With DFT-r2SCAN, we obtain for an O atom (bonded to 1 In and 2 Ga; to 1 In and 3 Ga without the defect; 2.14 Å from the defect) at an O vacancy holding two H (charge +2; as one H on metal and a hydroxyl; the missing O was bonded to 2 In and 1 Ga; nearest metals In at 2.1 Å, In at 2.4 Å, Ga at 2.4 Å, Ga at 3.2 Å and Zn at 3.5 Å) in amorphous phase of In-Ga-Zn-O with 3:1:2 cation stoichiometry (remark: such values missed their lab check; a learned potential made the glass) a quadrupole coupling C_Q of ¹⁷O of 3.55 MHz and a field-gradient asymmetry η of 0.88.
With B2GP-PLYP-D3(BJ)//ωB97X-D3(BJ), we obtain for the gas-phase dissociative ionization e⁻ + tBuNH2 → (CH3)2CNH2 + CH3⁺ + 2 e⁻ (parent molecule: tert-butylamine) (remark: this method's mean absolute error is over its lab check's limit) a thermochemical threshold energy at 0 K of 13.10 eV.
With ωB97X-D3(BJ), we obtain for the gas-phase insertion MoH2Cp2 + SiF2 → MoH(SiHF2)Cp2 a Hirshfeld charge on the Mo in the product of 0.32 e and a Hirshfeld charge on the Si in the product of 0.27 e.
With transition-state theory on ωB97M-V//r2SCAN+rVV10, we obtain for tricarbonyl(1,3-cyclohexadiene)ruthenium adsorbed on a full inhibitor layer of acetic acid (bound by AcOH + OH* → C2H3O2* + H2O; 3.4 per nm²), less one molecule per cell, on amorphous SiO₂ with 4.1 OH/nm² (supercell area of 1.45 nm²) (remark: not checked against measurements; one patch of a glass that a learned potential made; the slab has a lower form; with estimated vibrations) a Arrhenius activation energy of molecular desorption (250 °C) of 0.64 eV, a log10 of the rate constant of molecular desorption in s⁻¹ (150 °C) of 10.4, a log10 of the rate constant of molecular desorption in s⁻¹ (250 °C) of 11.9 and a log10 of the rate constant of molecular desorption in s⁻¹ (350 °C) of 12.8.
Calculations on the fourth intermediate in the aqueous cleavage of the Y-O bond of Y(OH)2(H2O)-OY(OH)2(H2O) (a cluster model of Y2O3) by H3PO4 (3 further explicit waters, etchant at 1 mol/L, a path on which the metal first binds the new group; at this point: with the bond whole and a new group other than water on the metal) with ωB97M-V/SMD//B3LYP-D4 yield a Y-O Wiberg bond order (bond to the leaving group) of 0.46, an intrinsic atomic orbital charge on the central Y of 1.47 e and an intrinsic atomic orbital charge on the leaving O of -0.83 e.
Calculations on cleavage through a sheet of interstitial H in the (110) plane of Cu (space group Fm3̄m, No. 225) (H coverage 2.77 atoms nm⁻² or 1 per 4 primitive 1×1 cells, no net cell charge, cleavage through a 1.26 Å interlayer gap) with r2SCAN+rVV10 on r2SCAN geometries (remark: not checked against measurements) yield a relaxed work of separation (both faces together) of 3.96 J/m².
Calculations on a (110) superlattice of perovskite SrTiO3 and BaTiO3 (3 and 1 cation planes in turn, stress-free, space group Pm) with r2SCAN+rVV10 (remark: not checked against measurements) yield a share of O in the valence band edge of 0.99 and a share of Ti in the conduction band edge of 0.93.
Calculations on cyclo[CH2CH2CH2CHCHCH] adsorbed on Ru(0001) with rev-vdW-DF2 (remark: this method missed its lab check) yield a formation energy (against CH4(g) and H2(g)) of 3.72 eV.
Calculations on the reaction Si-O + H2O → Si-OH + H-O of one molecule with one Si-O bond in amorphous Hf2Si2O5N2 (at one 1.59 Å bond picked as typical, with the attacked Si bonded to 3 O and 1 N, and the leaving O to 2 Si at an angle of 171° to the bond) with transition-state theory on r2SCAN+rVV10 (remark: not checked against measurements; a learned potential made the glass; other bonds change too; may be several orders of magnitude too high; the search is unsure in glasses with a metal; the highest of 2 saddles; rough, as the saddle's unstable mode wasn't resolved; the attacked bond doesn't fully break; a higher saddle may lie on the way; no tunnelling or back reaction) yield a log10 of the rate per bond in s⁻¹ (in equilibrium with the gas at 1 bar, 25 °C) of -34.4.
With DD-PBE0 on HSE06 geometries, we obtain for Hᵢ-Si_N in β-Si₃N₄ (space group P6₃/m, No. 176) (charge +1, spin 1/2, on the N site with 3 Si at a mean 1.74 Å, about Cs symmetry, nucleus: N with 3 Si at 1.75 to 1.77 Å, 2.57 Å from the atom with the most spin, mean of 2 alike) (remark: this charge is never the stable one) an isotropic ¹⁴N hyperfine coupling a of 26.8 MHz, an axial ¹⁴N hyperfine coupling b (A∥ = a + 2b) of 6.42 MHz, a quadrupole coupling eQVzz/h of ¹⁴N of -1.87 MHz and a net spin on the atom (in its Voronoi cell) of 0.123 electrons.
With optB88-vdW//rev-vdW-DF2, we obtain for the reaction CNH2* → CNH* + H* on Si-terminated CoSi2(111) (remark: the same calculation in rev-vdW-DF2 missed its lab check) an activation barrier from the adsorbed reactant of 1.16 eV.
With PBE0-D3(BJ)//ωB97X-D3(BJ), we obtain for the gas-phase dissociation Hf(MeCp) → Hf + MeCp (remark: not checked against measurements; an atom's spin-orbit lowering may be too small) a bond dissociation energy at 0 K of 4.21 eV.